formula & symmetry & system & functional & remark & result \\
\hline
clean rutile TiO2(110) & - & surface Ti atom (bonded to 4 O, and to 2 F of the adsorbate; 1.2 Å below the adsorbate-free surface's top heavy atom; Ti-O 1.78 to 2.08 Å, Ti-adsorbate F 1.98 to 2.06 Å) beside reacted MoF6 (split into F4MoO (with O from the slab, on O and Ti) and 2 × F (on Ti)), adsorbed at an areal density of 0.87/nm² & r²SCAN on r²SCAN+rVV10 geometries & other products may be lower & Bader charge of Ti (ground state) 2.32 e; Bader charge of Ti (with the core hole, counting its charge) 2.13 e \\
metal-insulator-metal stack (amorphous SiO2, TiN(001) electrodes, O excess of 1.7 atoms/nm²) & - & Ti atom (bonded to 5 N at 2.01 to 2.16 Å and 1 F at 2.21 Å; bonded to the added F; in the electrode's outer plane) at F on O's site (2.0 Å into the amorphous SiO2 from the electrode's outer plane) in a stack & r²SCAN & one small model of the interface & Bader charge of Ti (ground state) 1.93 e \\
bare α-Al2O3(0001) & - & Ti atom (bonded to 4 F, and to 3 O of the surface) of intact adsorbed TiF4, coverage 0.73 per nm² & r²SCAN on r²SCAN+rVV10 geometries & partly dissociated, with a bond stretched by over 18% & Bader charge of Ti (ground state) 2.39 e \\
hydroxyl-terminated MgO(111) with 13.1 bridging OH groups per square nanometer & - & Ti atom (in Cl3Ti; bonded to 3 Cl, and to 3 O of the surface) of the adsorbed product of the step O-H* + TiCl4 → O-TiCl3* + HCl, adsorbed at an areal density of 1.09/nm² & r²SCAN on r²SCAN+rVV10 geometries & the product may have lower forms; less sure, as electrons probably drifted into a level that the hole pulls down & Bader charge of Ti (with the core hole, counting its charge) 1.90 e; adsorbate's gain of Bader electrons with the core hole (which overstates the charge transfer) 0.61 \\
Mo3Si & Pm-3n & added Ti atom, having taken the site of one Mo, which it pushed off & r²SCAN & - & Bader charge of Ti 1.25 e; magnetic moment of Ti 0 μB; relaxation volume 26.3 Å³; shortest Ti-Mo distance 2.46 Å; shortest Ti-Si distance 2.69 Å \\
bare, unpassivated (100) TiN & - & surface Ti atom (bonded to 5 N, and to N of the adsorbate; 0.2 Å above the adsorbate-free surface's top heavy atom) beside the adsorbed product of the step SiH3(NiPr2) → SiH3* + NiPr2*, adsorbed at an areal density of 0.86/nm² & r²SCAN on r²SCAN+rVV10 geometries & the product may have lower forms & Bader charge of Ti (ground state) 1.98 e; Bader charge of Ti (with the core hole, counting its charge) 1.60 e \\
ZrB2 & P6/mmm & Ti on Zr's site & r²SCAN & - & Bader charge of Ti 1.51 e; magnetic moment of Ti 0 μB; relaxation volume -4.6 Å³; shortest Ti-B distance 2.51 Å; shortest Ti-Zr distance 3.16 Å \\
bare NiSi(010), in the setting Pnma, whose b is the shortest axis & - & Ti atom (bonded to 4 I, and to 3 Si and 4 Ni of the surface) of intact adsorbed TiI4, coverage 0.89 per nm² & r²SCAN on r²SCAN+rVV10 geometries & the thin slab distorts; the surface is metastable, as it has a lower form; partly dissociated, with a bond stretched by over 18%; at best metastable, as a reacted form is lower & Bader charge of Ti (ground state) 1.42 e; Bader charge of Ti (with the core hole, counting its charge) 1.03 e; adsorbate's gain of Bader electrons with the core hole (which overstates the charge transfer) 1.27 \\
bare (001) surface of C54-TiSi2 & - & surface Ti atom (bonded to 6 Si, and to C of the adsorbate; 0.1 Å below the adsorbate-free surface's top heavy atom; one of 2 alike) beside reacted CF (split into C (on Si and Ti) and F (on Ti)), adsorbed at an areal density of 0.64/nm² & r²SCAN on r²SCAN+rVV10 geometries & the thin slab distorts; the surface is metastable, as it has a lower form; other products may be lower & Bader charge of Ti (ground state) 1.30 e; Bader charge of Ti (with the core hole, counting its charge) 0.91 e \\
AlRh & Pm-3m & vacancy-mediated migration of Ti, on the Al sublattice, in a pair with one Al vacancy & r²SCAN & - & Bader charge of Ti (in the lowest state) 1.54 e; magnetic moment of Ti (in the lowest state) 0 μB; relaxation volume (in the lowest state) -3.1 Å³; shortest Ti-Rh distance (in the lowest state) 2.56 Å; shortest Ti-Al distance (in the lowest state) 2.97 Å \\